First-principles data

## MoAsI (R3m), 2D slab, 1 layer
PBE+D3(BJ) results
avg. NN distance r_NN: 2.648 Å
out-of-plane distance between the outermost atoms: 3.618 Å
unit-cell edge length a: 3.398 Å

## InGaAsBi(11-20) surface (R3m), 13.2 Å film
r²SCAN results
avg. NN distance r_NN: 2.567 Å
height difference between the highest and lowest nuclei in the film: 11.82 Å
smallest interatomic separation: 2.414 Å

## Mg3Lu (Pm-3m), (111) surface, 5.2 Å film
DFT-LDA results
avg. NN distance r_NN: 3.038 Å
height difference between the highest and lowest nuclei in the film: 2.967 Å
smallest interatomic separation: 3.038 Å

## ordered Cd0.5Hg0.5S0.5Se0.5(11-20) surface (R3m), 6.3 Å film
DFT-LDA results
avg. NN distance r_NN: 2.489 Å
height difference between the highest and lowest nuclei in the film: 4.614 Å
smallest interatomic separation: 2.442 Å

## alpha-quartz silica(0001) surface (P3_221), 10.9 Å film
r²SCAN results
avg. NN distance r_NN: 1.589 Å
height difference between the highest and lowest nuclei in the film: 10.02 Å
smallest interatomic separation: 1.513 Å

## rhombohedral antimony(0001) surface, 18.4 Å film
GGA-PBEsol results
avg. NN distance r_NN: 2.926 Å
height difference between the highest and lowest nuclei in the film: 16.31 Å
smallest interatomic separation: 2.924 Å

## Li4AgCuSb2(11-20) surface (R3m), 9.2 Å film
GGA-PBE results
avg. NN distance r_NN: 2.664 Å
height difference between the highest and lowest nuclei in the film: 7.772 Å
smallest interatomic separation: 2.577 Å

## orthorhombic magnesium silicon nitride(100) surface (Pna2_1), 13.3 Å film
GGA-PBE results
avg. NN distance r_NN: 1.799 Å
height difference between the highest and lowest nuclei in the film: 11.70 Å
smallest interatomic separation: 1.650 Å

## B20 CoGe (P213), (001) surface, 6.8 Å film
GGA-PBEsol results
avg. NN distance r_NN: 2.335 Å
height difference between the highest and lowest nuclei in the film: 5.438 Å
smallest interatomic separation: 2.299 Å

## ordered AlP0.6As0.4(100) surface (Imm2), 3.9 Å film
GGA-PBEsol results
avg. NN distance r_NN: 2.320 Å
height difference between the highest and lowest nuclei in the film: 2.587 Å
smallest interatomic separation: 2.292 Å

## ordered In0.6Ga0.4P0.2As0.8(11-20) surface (R3m), 4.2 Å film
GGA-PBE results
avg. NN distance r_NN: 2.486 Å
height difference between the highest and lowest nuclei in the film: 2.842 Å
smallest interatomic separation: 2.432 Å

## Al2B2N3P(010) surface (Cm), 4.0 Å film
GGA-PBEsol results
avg. NN distance r_NN: 1.657 Å
height difference between the highest and lowest nuclei in the film: 3.715 Å
smallest interatomic separation: 1.471 Å

## In2Ga2As3Sb (Cm), (010) surface, 10.6 Å film
GGA-PBEsol results
avg. NN distance r_NN: 2.528 Å
height difference between the highest and lowest nuclei in the film: 9.487 Å
smallest interatomic separation: 2.441 Å

## anti-CdCl2-type caesium oxide(11-20) surface (R-3m), 14.4 Å film
r²SCAN results
avg. NN distance r_NN: 2.747 Å
height difference between the highest and lowest nuclei in the film: 12.94 Å
smallest interatomic separation: 2.604 Å

## AlVSe2S2 (Pm), sheet, 1 layer
PBE+D3(BJ) results
avg. NN distance r_NN: 2.380 Å
out-of-plane distance between the outermost atoms: 2.922 Å
unit-cell edge length a: 3.293 Å
b-axis lattice constant: 6.009 Å

## ordered Mg0.25Zn0.75O(010) surface (Amm2), 11.7 Å film
GGA-PBEsol results
avg. NN distance r_NN: 1.909 Å
height difference between the highest and lowest nuclei in the film: 10.75 Å
smallest interatomic separation: 1.849 Å